When MgHf4InC2 [P-6m2, #187] is calculated with r2SCAN+D3(BJ)-ATM, the atomic volume is 17.8 Å^3/atom.